Calculated properties

According to r2SCAN ΔSCF on r2SCAN+rVV10 geometries, a C atom (in a molecule with no bond to the surface; bonded to O and 2 C; one of 2 alike) of intact adsorbed hexafluoroacetylacetone (enol) on amorphous SiO2 with 4.1 Si-CH3 groups/nm² (coverage 0.69 per nm²) (remark: not checked against measurements; one small patch, and a learned potential made the glass; at best metastable, as a reacted form is lower) has a core-level C 1s binding-energy shift (relative to C bonded to O and 2 C in gaseous Hhfac, a mean over 2 such atoms) of -1.31 eV, an initial-state part of the C 1s shift (relative to C bonded to O and 2 C in gaseous Hhfac, a mean over 2 such atoms) of -0.48 eV and a final-state (screening) part of the C 1s shift (relative to C bonded to O and 2 C in gaseous Hhfac, a mean over 2 such atoms) of -0.83 eV. According to PBEsol ΔSCF on r2SCAN+rVV10 geometries, a C atom (bonded to 3 H and C) of intact adsorbed EtOH on aminated m-HfO2(001) (3.8 μ-NH2 nm⁻², 3.8 μ-OH nm⁻²) (coverage 0.95 per nm²) (remark: not checked against measurements; the surface is metastable, as it has a lower form) has a core-level C 1s binding-energy shift (relative to C bonded to 3 H and C in gaseous EtOH) of -0.36 eV. At the PBEsol ΔSCF on r2SCAN+rVV10 geometries level, a C atom (in CH3; bonded to 3 H, and to C of the surface) of reacted InMe3 (split into CH3In (on C and Si), CH3 (on Si) and CH3 (on C)) on bare 4H-SiC(11-20) (coverage 0.93 per nm²) (remark: not checked against measurements; other products may be lower) shows a core-level C 1s binding-energy shift (relative to C bonded to 3 H and In in gaseous InMe3) of 0.45 eV. According to r2SCAN ΔSCF on r2SCAN+rVV10 geometries, a C atom (bonded to 3 H and C; one of 2 alike) of intact adsorbed ZnEt2 on β-Si3N4 (10-10) with surface densities of 4.5 nm⁻² for NH2 and 4.5 nm⁻² for NH (coverage 0.76 per nm²) (remark: not checked against measurements) has a core-level C 1s binding-energy shift (relative to C bonded to 3 H and C in gaseous ZnEt2) of -1.74 eV, an initial-state part of the C 1s shift (relative to C bonded to 3 H and C in gaseous ZnEt2) of -0.64 eV and a final-state (screening) part of the C 1s shift (relative to C bonded to 3 H and C in gaseous ZnEt2) of -1.10 eV. According to HSE06 ΔSCF on r2SCAN+rVV10 geometries, a C atom (in a molecule with no bond to the surface; bonded to 3 C and Pt) of intact adsorbed Pt(MeCp)Me3 on hydroxylated α-Al2O3(0001), with 15.3 bridging OH per nm² (coverage 0.73 per nm²) (remark: not checked against measurements) has a core-level C 1s binding-energy shift (relative to C bonded to 3 C and Pt in gaseous Pt(MeCp)Me3) of -0.83 eV. According to r2SCAN ΔSCF on r2SCAN+rVV10 geometries, a C atom (in C8H13Pt; bonded to H and 2 C) of reacted Pt(MeCp)Me3 (split into C8H13Pt (on W) and CH3 (on W)) on bare (110)-oriented tungsten surface (coverage 0.88 per nm²) (remark: not checked against measurements; other products may be lower) has a core-level C 1s binding-energy shift (relative to C bonded to H, 2 C and Pt in gaseous Pt(MeCp)Me3, a mean over 2 such atoms, after adding the adsorbate-free surface's work function) of -1.71 eV, an initial-state part of the C 1s shift (relative to C bonded to H, 2 C and Pt in gaseous Pt(MeCp)Me3, a mean over 2 such atoms, after adding the adsorbate-free surface's work function) of 1.31 eV and a final-state (screening) part of the C 1s shift (relative to C bonded to H, 2 C and Pt in gaseous Pt(MeCp)Me3, a mean over 2 such atoms, after adding the adsorbate-free surface's work function) of -3.02 eV. According to HSE06 ΔSCF on r2SCAN+rVV10 geometries, a C atom (in CH3Cl2Si; bonded to 3 H and Si) of reacted SiMeCl3 (split into CH3Cl2Si (on O and Zr) and Cl (on Zr)) on bare monoclinic ZrO2(-111) (coverage 0.75 per nm²) (remark: not checked against measurements; other products may be lower) has a core-level C 1s binding-energy shift (relative to C bonded to 3 H and Si in gaseous SiMeCl3) of -0.90 eV. At the HSE06 ΔSCF on r2SCAN+rVV10 geometries level, a C atom (bonded to 3 H and N; one of 4 alike) of intact adsorbed Zr(NEtMe)4 on clean (100) surface of silicon with p(2×2) ordering of buckled dimers (coverage 0.42 per nm²) (remark: not checked against measurements; partly dissociated, with a bond stretched by over 18%) shows a core-level C 1s binding-energy shift (relative to C bonded to 3 H and N in gaseous Zr(NEtMe)4, a mean over 4 such atoms) of 0.06 eV. At the r2SCAN ΔSCF on r2SCAN+rVV10 geometries level, a C atom (bonded to 3 H and Si; one of 3 alike) of intact adsorbed SiMe3(OMe) on pristine (101) facet of anatase TiO2 (coverage 0.86 per nm²) (remark: not checked against measurements) shows a core-level C 1s binding-energy shift (relative to C bonded to 3 H and Si in gaseous SiMe3(OMe)) of 0.22 eV, an initial-state part of the C 1s shift (relative to C bonded to 3 H and Si in gaseous SiMe3(OMe)) of 1.10 eV and a final-state (screening) part of the C 1s shift (relative to C bonded to 3 H and Si in gaseous SiMe3(OMe)) of -0.88 eV. According to RPBE ΔSCF on r2SCAN+rVV10 geometries, a C atom (in C4H10O3P; bonded to 3 H and C) of reacted BuPO3H2 (split into C4H10O3P (on Mo) and H (on O)) on Mo(110)-(2×1) with 0.5 ML of O in threefold hollow sites (coverage 0.55 per nm²) (remark: not checked against measurements; other products may be lower; the hole is probably overscreened in this small cell) has a core-level C 1s binding-energy shift (relative to C bonded to 3 H and C in gaseous BuPO3H2, after adding the adsorbate-free surface's work function) of -0.46 eV. At the r2SCAN ΔSCF on HSE06 geometries level, a C atom (bonded to 1 H at 1.11 Å and 3 Si at 1.94 to 1.99 Å; bonded to the added H; 6.9 Å into the 4H-SiC from the other interface) at interstitial H (charge +1; 7.3 Å into the 4H-SiC from the interface) in a stack of nitrided SiO2/4H-SiC(11-20) (remark: atoms' shifts narrowly missed their lab check; one small model of the interface) shows a core-level C 1s binding-energy shift (relative to the mean line inside the 4H-SiC without the defect) of 1.60 eV. At the PBEsol ΔSCF on r2SCAN+rVV10 geometries level, a C atom (bonded to 3 F and C; C-F 1.35 to 1.36 Å, C-C 1.49 Å) of intact adsorbed hexafluoroacetylacetone (enol) on TiN(111) with a complete NH monolayer at the would-be N positions (coverage 1.08 per nm²) (remark: not checked against measurements; an idealized termination; a bond of the surface opens) shows a core-level C 1s binding-energy shift (relative to C bonded to 3 F and C in gaseous Hhfac, 1.34, 1.34, 1.34 and 1.52 Å from its heavy neighbours, after adding the adsorbate-free surface's work function) of -4.59 eV. According to r2SCAN ΔSCF on r2SCAN+rVV10 geometries, a C atom (bonded to 3 H and In; one of 3 alike) of intact adsorbed InMe3 on AlN(10-10) with one OH adsorbed at each top-layer Al site and one H at each top-layer N site (coverage 1.08 per nm²) (remark: not checked against measurements; the surface is metastable, as it has a lower form) has a core-level C 1s binding-energy shift (relative to C bonded to 3 H and In in gaseous InMe3) of -1.46 eV, an initial-state part of the C 1s shift (relative to C bonded to 3 H and In in gaseous InMe3) of -0.45 eV and a final-state (screening) part of the C 1s shift (relative to C bonded to 3 H and In in gaseous InMe3) of -1.01 eV. According to r2SCAN ΔSCF on r2SCAN+rVV10 geometries, a C atom (bonded to 3 H and C; one of 3 alike) of intact adsorbed SiH3(NiPr2) on clean (001)-oriented C54 TiSi2 surface (coverage 0.64 per nm²) (remark: not checked against measurements; the thin slab distorts; the surface is metastable, as it has a lower form; a bond of the surface opens; the hole is probably overscreened in this small cell; a charge-transfer final state, so the main line may lie higher) has a core-level C 1s binding-energy shift (relative to C bonded to 3 H and C in gaseous SiH3(NiPr2), after adding the adsorbate-free surface's work function) of -1.50 eV and a final-state (screening) part of the C 1s shift (relative to C bonded to 3 H and C in gaseous SiH3(NiPr2), after adding the adsorbate-free surface's work function) of -1.48 eV. According to r2SCAN ΔSCF on r2SCAN+rVV10 geometries, a C atom (bonded to 3 H and O; one of 4 alike) of intact adsorbed Ti(OMe)4 on bare Ir(111) (coverage 0.98 per nm²) (remark: not checked against measurements) has a core-level C 1s binding-energy shift (relative to C bonded to 3 H and O in gaseous Ti(OMe)4, after adding the adsorbate-free surface's work function) of -0.44 eV, an initial-state part of the C 1s shift (relative to C bonded to 3 H and O in gaseous Ti(OMe)4, after adding the adsorbate-free surface's work function) of 1.27 eV and a final-state (screening) part of the C 1s shift (relative to C bonded to 3 H and O in gaseous Ti(OMe)4, after adding the adsorbate-free surface's work function) of -1.71 eV. At the PBEsol ΔSCF on r2SCAN+rVV10 geometries level, a C atom (bonded to H, O and 2 C; one of 4 alike) of intact adsorbed Ti(OiPr)4 on bare (100) face of MgO (coverage 0.57 per nm²) (remark: not checked against measurements) shows a core-level C 1s binding-energy shift (relative to C bonded to H, O and 2 C in gaseous Ti(OiPr)4) of -1.00 eV.